Computed values

When an O atom (of a hydroxyl; neighbours Zn at 1.94 Å (which has 4 O), Zn at 1.97 Å (4 O), Zn at 2.09 Å (4 O); H at 1.015 Å; 1.02 Å from the defect) at interstitial H (charge +1; as a hydroxyl; nearest metals Zn at 2.4 Å, Zn at 2.5 Å, Zn at 2.5 Å, Zn at 2.5 Å and In at 2.6 Å) in a-In-Zn-O (cation ratio In:Zn = 1:3) is calculated with r2SCAN with a full core hole (remark: such values missed their lab check; a learned potential made the glass), the O K-edge onset energy relative to that of the same atom in the defect-free cell is 1.81 eV and the O K-edge XAS centroid shift vs. the same atom in the defect-free structure is 1.19 eV. We ran r2SCAN with half a core hole on an O atom (neighbours Ga at 1.89 Å (which has 4 O), Ga at 2.00 Å (3 O), In at 2.16 Å (5 O); 2.86 Å from the defect) at an O vacancy (charge 0; the missing O was bonded to 1 Ga and 2 Zn; nearest metals Ga at 1.4 Å, Zn at 1.6 Å, Zn at 2.4 Å, Zn at 3.2 Å and In at 3.5 Å) in amorphous InGaZnO4 with a low mass density of 5.24 g cm⁻³ (remark: such values missed their lab check; a learned potential made the glass) and found that its O K-edge onset energy relative to that of the same atom in the defect-free cell is -0.82 eV and its O K-edge XAS centroid shift vs. the same atom in the defect-free structure is -0.20 eV. We ran r2SCAN with a full core hole on an O atom (neighbours In at 2.08 Å (which has 5 O), In at 2.17 Å (5 O), In at 2.31 Å (6 O), In at 2.42 Å (6 O); 2.47 Å from the defect) at an O vacancy (charge +2; the missing O was bonded to 4 In; nearest metals In at 2.3 Å, In at 2.4 Å, In at 2.4 Å, In at 2.8 Å and In at 3.4 Å) in amorphous In-Ga-Zn oxide (In:Ga:Zn = 10:1:1) (remark: such values missed their lab check; a learned potential made the glass) and found that its O K-edge onset energy relative to that of the same atom in the defect-free cell is -0.89 eV and its O K-edge XAS centroid shift vs. the same atom in the defect-free structure is 0.45 eV. We ran LAK with a full core hole on r2SCAN geometries on an O atom (of a hydroxyl; neighbours Ga at 1.92 Å (which has 5 O), In at 2.21 Å (6 O), In at 2.52 Å (6 O); H at 0.969 Å; 0.97 Å from the defect) at interstitial H (charge +1; as a hydroxyl; nearest metals Ga at 2.4 Å, In at 2.6 Å, Ga at 2.9 Å, In at 3.0 Å and In at 3.2 Å) in a-In-Ga-O (cation ratio In:Ga = 1:1) (remark: such values missed their lab check; a learned potential made the glass) and found that its O K-edge onset energy relative to that of the same atom in the defect-free cell is 2.11 eV and its O K-edge XAS centroid shift vs. the same atom in the defect-free structure is 1.02 eV. When an O atom (of a hydroxyl; neighbours Zn at 1.94 Å (which has 4 O), Zn at 2.22 Å (5 O), In at 2.26 Å (6 O); H at 0.991 Å; 0.99 Å from the defect) at interstitial H (charge +1; as a hydroxyl; nearest metals Zn at 2.2 Å, Zn at 2.3 Å, Zn at 2.4 Å, In at 2.8 Å and In at 2.9 Å) in amorphous In-Ga-Zn oxide (In:Ga:Zn = 5:1:6) is calculated with r2SCAN with a full core hole (remark: such values missed their lab check; a learned potential made the glass), the O K-edge onset energy relative to that of the same atom in the defect-free cell is 1.76 eV and the O K-edge XAS centroid shift vs. the same atom in the defect-free structure is 0.78 eV. We ran r2SCAN with a full core hole on an O atom (neighbours In at 2.08 Å (which has 5 O), In at 2.09 Å (6 O), In at 2.21 Å (5 O); 3.61 Å from the defect) at an O vacancy (charge 0; the missing O was bonded to 3 In; nearest metals In at 1.9 Å, In at 2.4 Å, In at 3.1 Å, In at 3.7 Å and In at 3.8 Å) in amorphous In2O3 (remark: such values missed their lab check; a learned potential made the glass; the structure isn't a minimum in HSE06; it may ionize in a larger cell; includes a lasting rearrangement of the glass) and found that its O K-edge onset energy relative to that of the same atom in the defect-free cell is 0.11 eV and its O K-edge XAS centroid shift vs. the same atom in the defect-free structure is 0.15 eV. We ran r2SCAN with a full core hole on an O atom (neighbours Ga at 1.95 Å (which has 5 O), In at 2.05 Å (5 O), In at 2.15 Å (6 O), In at 2.35 Å (4 O); 2.9 Å from the defect) at an O vacancy (charge 0; the missing O was bonded to 3 In and 1 Zn; nearest metals Zn at 1.6 Å, In at 1.9 Å, In at 2.5 Å, In at 2.9 Å and In at 3.1 Å) in amorphous InGaZnO_x (In/Ga/Zn molar ratio 3/1/2) (remark: such values missed their lab check; a learned potential made the glass; it may ionize in a larger cell) and found that its O K-edge onset energy relative to that of the same atom in the defect-free cell is -0.12 eV and its O K-edge XAS centroid shift vs. the same atom in the defect-free structure is 0.06 eV. When an O atom (of a hydroxyl; neighbours In at 2.18 Å (which has 6 O), Zn at 2.20 Å (6 O), In at 2.25 Å (6 O); H at 0.978 Å; 0.98 Å from the defect) at interstitial H (charge +1; as a hydroxyl; nearest metals In at 2.6 Å, Zn at 2.6 Å, In at 2.6 Å, In at 2.6 Å and In at 2.7 Å) in amorphous InGaZnO_x (In/Ga/Zn molar ratio 5/1/3) is calculated with LAK with a full core hole on r2SCAN geometries (remark: such values missed their lab check; a learned potential made the glass), the O K-edge onset energy relative to that of the same atom in the defect-free cell is 2.38 eV and the O K-edge XAS centroid shift vs. the same atom in the defect-free structure is 1.04 eV. When an O atom (neighbours Ga at 1.94 Å (which has 5 O), Zn at 2.05 Å (4 O), In at 2.21 Å (5 O), In at 2.23 Å (6 O); 2.57 Å from the defect) at an O vacancy (charge +2; the missing O was bonded to 3 In and 1 Zn; nearest metals Zn at 2.1 Å, In at 2.4 Å, In at 2.7 Å, In at 2.8 Å and Ga at 3.2 Å) in amorphous In-Ga-Zn oxide (In:Ga:Zn = 4:1:1) is calculated with r2SCAN with a full core hole (remark: such values missed their lab check; a learned potential made the glass; includes a lasting rearrangement of the glass), the O K-edge onset energy relative to that of the same atom in the defect-free cell is -0.09 eV and the O K-edge XAS centroid shift vs. the same atom in the defect-free structure is 0.02 eV. When an O atom (of a hydroxyl; neighbours Ga at 2.12 Å (which has 5 O), In at 2.23 Å (5 O), In at 2.25 Å (5 O); H at 0.989 Å; 0.99 Å from the defect) at interstitial H (charge +1; as a hydroxyl; nearest metals In at 2.4 Å, Ga at 2.6 Å, In at 2.7 Å, In at 2.9 Å and Ga at 3.2 Å) in a-In-Ga-O (cation ratio In:Ga = 3:1) is calculated with r2SCAN with a full core hole (remark: such values missed their lab check; a learned potential made the glass), the O K-edge onset energy relative to that of the same atom in the defect-free cell is 1.99 eV and the O K-edge XAS centroid shift vs. the same atom in the defect-free structure is 0.80 eV. When an O atom (of a hydroxyl; neighbours Zn at 2.00 Å (which has 4 O), Zn at 2.03 Å (4 O), Zn at 2.08 Å (6 O); H at 1.002 Å; 1.0 Å from the defect) at interstitial H (charge +1; as a hydroxyl; nearest metals Zn at 2.4 Å, Zn at 2.4 Å, Zn at 2.5 Å, Zn at 2.7 Å and Zn at 2.8 Å) in amorphous InGaZnO_x (In/Ga/Zn molar ratio 1/1/4) is calculated with r2SCAN with a full core hole (remark: such values missed their lab check; a learned potential made the glass), the O K-edge onset energy relative to that of the same atom in the defect-free cell is 1.63 eV and the O K-edge XAS centroid shift vs. the same atom in the defect-free structure is 1.17 eV. When an O atom (of a hydroxyl; neighbours Zn at 2.02 Å (which has 5 O), Zn at 2.03 Å (4 O), In at 2.45 Å (6 O); H at 0.973 Å; 0.97 Å from the defect) at interstitial H (charge +1; as a hydroxyl; nearest metals Zn at 2.4 Å, In at 2.5 Å, Zn at 2.5 Å, In at 2.6 Å and In at 2.6 Å) in amorphous InGaZnO_x (In/Ga/Zn molar ratio 4/2/3) is calculated with LAK with a full core hole on r2SCAN geometries (remark: such values missed their lab check; a learned potential made the glass), the O K-edge onset energy relative to that of the same atom in the defect-free cell is 1.93 eV and the O K-edge XAS centroid shift vs. the same atom in the defect-free structure is 1.15 eV. We ran LAK with a full core hole on r2SCAN geometries on an O atom (neighbours Ga at 1.86 Å (which has 5 O), Zn at 1.91 Å (4 O), In at 2.06 Å (5 O); 2.53 Å from the defect) at an O vacancy (charge +2; the missing O was bonded to 1 In and 2 Ga; nearest metals In at 1.8 Å, Ga at 1.9 Å, Ga at 2.2 Å, Ga at 3.5 Å and Zn at 3.7 Å) in amorphous InGaZnO_x (In/Ga/Zn molar ratio 1/2/1) (remark: such values missed their lab check; a learned potential made the glass; includes a lasting rearrangement of the glass) and found that its O K-edge onset energy relative to that of the same atom in the defect-free cell is -0.89 eV and its O K-edge XAS centroid shift vs. the same atom in the defect-free structure is 0.82 eV. We ran LAK with a full core hole on r2SCAN geometries on an O atom (of a hydroxyl; neighbours Ga at 1.86 Å (which has 5 O), Ga at 1.95 Å (5 O); H at 0.970 Å; 0.97 Å from the defect) at interstitial H (charge +1; as a hydroxyl; nearest metals Ga at 2.3 Å, Ga at 2.3 Å, Ga at 2.8 Å, Ga at 2.8 Å and Ga at 3.2 Å) in amorphous Ga2O3 (remark: such values missed their lab check; a learned potential made the glass) and found that its O K-edge onset energy relative to that of the same atom in the defect-free cell is 2.65 eV and its O K-edge XAS centroid shift vs. the same atom in the defect-free structure is 0.99 eV. We ran r2SCAN with a full core hole on an O atom (of a hydroxyl; neighbours In at 2.27 Å (which has 6 O), In at 2.28 Å (6 O), In at 2.62 Å (6 O); H at 0.972 Å; 0.97 Å from the defect) at interstitial H (charge +1; as a hydroxyl; nearest metals In at 2.6 Å, In at 2.6 Å, In at 3.0 Å, Ga at 3.2 Å and In at 3.8 Å) in amorphous InGaZnO_x (In/Ga/Zn molar ratio 3/1/1) (remark: such values missed their lab check; a learned potential made the glass) and found that its O K-edge onset energy relative to that of the same atom in the defect-free cell is 1.82 eV and its O K-edge XAS centroid shift vs. the same atom in the defect-free structure is 0.72 eV. We ran r2SCAN with half a core hole on an O atom (of a hydroxyl; neighbours In at 2.09 Å (which has 5 O), Zn at 2.21 Å (5 O), In at 2.24 Å (6 O); H at 1.005 Å; 1.0 Å from the defect) at interstitial H (charge +1; as a hydroxyl; nearest metals In at 2.5 Å, In at 2.7 Å, In at 2.7 Å, Zn at 2.8 Å and Zn at 2.9 Å) in a-In-Zn-O (cation ratio In:Zn = 1:1) (remark: such values missed their lab check; a learned potential made the glass; includes a lasting rearrangement of the glass) and found that its O K-edge onset energy relative to that of the same atom in the defect-free cell is 2.09 eV and its O K-edge XAS centroid shift vs. the same atom in the defect-free structure is 1.49 eV. When an O atom (neighbours Ga at 1.84 Å (which has 4 O), Zn at 2.01 Å (4 O), In at 2.10 Å (5 O); 2.46 Å from the defect) at an O vacancy (charge +2; the missing O was bonded to 2 In and 1 Zn; nearest metals In at 2.2 Å, Zn at 2.4 Å, In at 2.4 Å, In at 3.1 Å and Zn at 3.2 Å) in amorphous In-Ga-Zn oxide (In:Ga:Zn = 2:1:1) is calculated with r2SCAN with a full core hole (remark: such values missed their lab check; a learned potential made the glass), the O K-edge onset energy relative to that of the same atom in the defect-free cell is -0.27 eV and the O K-edge XAS centroid shift vs. the same atom in the defect-free structure is -0.20 eV. We ran r2SCAN with a full core hole on an O atom (neighbours Ga at 1.86 Å (which has 4 O), Zn at 1.92 Å (3 O), Zn at 2.13 Å (4 O), In at 2.29 Å (6 O); 2.5 Å from the defect) at an O vacancy (charge +2; the missing O was bonded to 1 Ga and 3 Zn; nearest metals Zn at 2.2 Å, Ga at 2.5 Å, Zn at 2.6 Å, Zn at 2.7 Å and Zn at 3.4 Å) in amorphous InGaZnO_x (In/Ga/Zn molar ratio 1/3/6) (remark: such values missed their lab check; a learned potential made the glass) and found that its O K-edge onset energy relative to that of the same atom in the defect-free cell is 0.20 eV and its O K-edge XAS centroid shift vs. the same atom in the defect-free structure is 0.20 eV. We ran r2SCAN with half a core hole on an O atom (of a hydroxyl; neighbours Zn at 2.02 Å (which has 4 O), Ga at 2.14 Å (6 O), In at 2.28 Å (5 O); H at 0.972 Å; 0.97 Å from the defect) at interstitial H (charge +1; as a hydroxyl; nearest metals Zn at 2.4 Å, Zn at 2.5 Å, Ga at 2.6 Å, Zn at 2.7 Å and In at 2.7 Å) in amorphous InGaZnO_x (In/Ga/Zn molar ratio 1/3/2) (remark: such values missed their lab check; a learned potential made the glass) and found that its O K-edge onset energy relative to that of the same atom in the defect-free cell is 1.76 eV and its O K-edge XAS centroid shift vs. the same atom in the defect-free structure is 1.33 eV.